Simulation summary

Formula & Symmetry & System & Theory & Remark & Cell volume per atom [Å³ per atom] \\
\hline
Pb2ZnReO6 & Fm-3m & - & GGA-PBEsol & doubtful & 12.5 \\
Ru$_6$Ta$_5$Ti & P2/m, monoclinic & at 12 gigapascals & GGA-PBE & - & 15.1 \\